Computed values

formula & symmetry & system & theory & remark & formation enthalpy [eV] \\
\hline
Sc$_{2}$Pd$_{8}$Te & P4/mmm, #123 & neutral interstitial hydrogen (H$_{i}$), 33-atom cell, from the pure elements & DFT-HSE06 & doubtful: it includes the strain energy of another functional's geometry & 0.19 \\
CaYSeS & R3m, #160 & neutral selenium vacancy defect (Vac$_{Se}$), 28-atom cell, from the pure elements & vdW-DF2 & doubtful: it includes the strain energy of another functional's geometry & 4.15 \\
Ba$_{5}$LaO$_{6}$ & C2/m, #12 & neutral barium vacancy defect (Vac$_{Ba}$) (site 2 of 3), 36-atom cell, from the pure elements & DFT-PBEsol & - & 1.30 \\
ordered InTe$_{0.375}$Se$_{0.375}$S$_{0.25}$ & Pm, #6 & neutral antisite sulfur on the indium sublattice (S$_{In}$) (site 8 of 8), 32-atom cell, from the pure elements & DFT-r2SCAN & doubtful: it includes the strain energy of another functional's geometry & 1.94 \\
Hf$_{3}$Ti$_{2}$C$_{2}$N$_{3}$ & R$\bar{3}$m, #166 & neutral nitrogen vacancy defect (Vac$_{N}$) (next to 6 Hf), 40-atom cell, from the pure elements & DFT-r2SCAN & doubtful & 3.53 \\
Ti$_{4}$VO$_{8}$ & C2/m, #12 & neutral titanium vacancy defect (Va$_{Ti}$) (site 3 of 3), 26-atom cell, from the pure elements & r²SCAN+rVV10 & - & 3.81 \\
SnGe$_{4}$O$_{9}$ & C2, #5 & neutral tin self-interstitial (Sn$_{i}$), 28-atom cell, from the pure elements & vdW-DF2 & doubtful: it includes the strain energy of another functional's geometry & 1.66 \\
Sr2IrCu3Ga4 & P-4m2 & neutral Cu vacancy (4-fold site), 30-atom cell, from the pure elements & DFT-r2SCAN & - & 0.56 \\
WPt14Pd & P4/mmm & neutral Pt vacancy (site 5 of 5), 32-atom cell, from the pure elements & DFT-PBEsol & - & 1.33 \\
Ca$_{4}$Pd$_{2}$Au & R$\bar{3}$m, #166 & neutral antisite gold on the palladium sublattice (Au$_{Pd}$), 28-atom cell, from the pure elements & r²SCAN+SOC & doubtful: it includes the strain energy of another functional's geometry & -0.36 \\
Ti$_{4}$RuNi$_{3}$Si$_{4}$ & Pm, #6 & neutral silicon vacancy defect (Vac$_{Si}$) (site 4 of 4), 24-atom cell, from the pure elements & r²SCAN+SOC & - & 3.73 \\
Bi$_{4}$V$_{2}$O$_{11}$ & P$\bar{1}$, #2 & neutral oxygen self-interstitial (O$_{i}$), 34-atom cell, from the pure elements & DFT-HSE06 & - & 0.92 \\
Mg$_{3}$Y$_{3}$Au$_{2}$Ga & P$\bar{6}$2m, #189 & neutral antisite gold on the yttrium sublattice (Au$_{Y}$), 27-atom cell, from the pure elements & DFT-HSE06 & doubtful: it includes the strain energy of another functional's geometry & 1.31 \\
ordered Sn$_{0.25}$Si$_{0.25}$Ge$_{0.5}$ & P3m1, #156 & neutral antisite germanium on the silicon sublattice (Ge$_{Si}$) (next to 1 Ge and 3 Si), 32-atom cell, from the pure elements & DFT-HSE06 & doubtful: it includes the strain energy of another functional's geometry & -0.12 \\
SrAc$_{2}$S$_{2}$H$_{4}$ & I4/mmm, #139 & neutral sulfur self-interstitial (S$_{i}$), 45-atom cell, from the pure elements & SevenNet-0 (machine-learned potential) & - & -1.24 \\
Ti$_{2}$Ni$_{3}$Cu$_{3}$ & R32, #155 & neutral antisite nickel on the titanium sublattice (Ni$_{Ti}$), 32-atom cell, from the pure elements & MACE-MPA-0 (machine-learned potential) & - & 1.42 \\
ordered In$_{0.125}$Ga$_{0.625}$Al$_{0.25}$N & C222, #21 & neutral antisite gallium on the aluminum sublattice (Ga$_{Al}$), 32-atom cell, from the pure elements & DFT-r2SCAN & - & 1.92 \\
SrHf3As4 & P63/mmc & neutral As vacancy (next to 3 Hf and 3 Sr), 48-atom cell, from the pure elements & rev-vdW-DF2 & doubtful: it includes the strain energy of another functional's geometry & 3.13 \\
IrGe$_{4}$ & C2/c, #15 & neutral iridium vacancy defect (Vac$_{Ir}$), 30-atom cell, Ir-rich & DFT-HSE06 & doubtful: it includes the strain energy of another functional's geometry & 2.80 \\
Mg$_{4}$Sc$_{5}$Au & P4/mmm, #123 & neutral gold vacancy defect (Vac$_{Au}$), 40-atom cell, from the pure elements & DFT-HSE06 & doubtful: it includes the strain energy of another functional's geometry & 2.68 \\
MnRh$_{6}$SiAs$_{3}$ & P$\bar{6}$m2, #187 & neutral antisite arsenic on the rhodium sublattice (As$_{Rh}$) (4-fold site), 33-atom cell, from the pure elements & DFT-PBEsol & - & 2.99 \\
weberite Na$_{2}$NiCrF$_{7}$ & - & neutral antisite nickel on the chromium sublattice (Ni$_{Cr}$), 44-atom cell, from the pure elements & DFT-PBEsol & not the ground state & 3.77 \\
Fe$_{9}$Pt$_{2}$Ni & P4/mmm, #123 & neutral iron vacancy defect (Vac$_{Fe}$) (site 1 of 4), 48-atom cell, from the pure elements & DFT-PBEsol & - & 1.67 \\
In$_{6}$P$_{2}$AsSb$_{3}$ & Pmm2, #25 & neutral antisite arsenic on the phosphorus sublattice (As$_{P}$) (site 2 of 2), 24-atom cell, from the pure elements & MACE-MPA-0+D3(BJ) (machine-learned potential) & - & -0.07 \\
ordered Sn$_{0.125}$Ge$_{0.125}$Si$_{0.75}$ & P3m1, #156 & neutral interstitial oxygen (O$_{i}$), 32-atom cell, from the pure elements & DFT-r2SCAN & - & -2.90 \\
LaRh2NiGa4 & R-3m & neutral Ga-on-Ni antisite, 32-atom cell, from the pure elements & DFT-HSE06 & doubtful: it includes the strain energy of another functional's geometry & 1.79 \\
InAl3P2Sb2 & P3m1 & neutral In-on-P antisite (next to 3 Al and 1 In), 32-atom cell, from the pure elements & DFT-HSE06 & doubtful: it includes the strain energy of another functional's geometry & 3.10 \\
CaRhCu4 & F-43m & neutral Cu vacancy, 24-atom cell, from the pure elements & vdW-DF3-opt1 & doubtful: it includes the strain energy of another functional's geometry & 1.08 \\
V & Pm$\bar{3}$n, #223 & neutral vacancy (Va$_{V}$) (12-fold site), 32-atom cell, from the pure elements & DFT-r2SCAN & - & 2.72 \\
Ti6Al7 & R-3m & neutral Al vacancy (6-fold site), 52-atom cell, Ti-rich & DFT-PBEsol & - & 0.94 \\
La$_{2}$Ag$_{2}$Sn$_{3}$ & P2$_{1}$/m, #11 & neutral tin vacancy defect (Vac$_{Sn}$) (6-fold site), 28-atom cell, from the pure elements & PET-OMat-S (machine-learned potential) & - & 1.88 \\
HfZrN$_{2}$O & I4mm, #107 & neutral zirconium vacancy defect (Vac$_{Zr}$), 25-atom cell, from the pure elements & DFT-HSE06 & doubtful: it includes the strain energy of another functional's geometry & 15.09 \\